Simulation summary

## HoTeH in No. 187
DFT (PBEsol) results
remark: not the ground state
volume: 19 Å³/atom

## Pb₅Be₂S₅Se₂ in No. 8
DFT (r2SCAN) results
volume: 27 Å³/atom

## alpha-As₂Te₃ in No. 12, +1% uniaxial deformation along [001]
r2SCAN+D3(BJ) results
elastic strain energy: 0.305 meV per atom
uniaxial normal stress (compression negative): 0.361 GPa

## AuCl₃ in No. 14, at p = 8 GPa
PET-OMat-S+D3(BJ) (machine-learned potential) results
volume: 20 Å³/atom

## AlIrZrMg in No. 216
hybrid DFT (HSE06) results
E_f: -0.8 eV atom⁻¹

## BiInAg in No. 160
PET-OMAD-S (machine-learned potential) results
VRH shear modulus G: 7.98 GPa
E_Hill: 22.96 GPa
single-crystal elastic constant C11: 71.69 GPa
single-crystal elastic constant C12: 49.53 GPa
single-crystal elastic constant C13: 58.60 GPa
single-crystal elastic constant C33: 84.76 GPa

## ScZr5 in Cm
SevenNet-0 (machine-learned potential) results
remark: without LO-TO splitting
highest Γ-point phonon frequency: 159 1/cm

## CrLiRb₂I₆ in No. 164, -2.25% isotropic strain within the (0001) plane
AM05+U+SOC results
magnetic moment: 0.3 μB per atom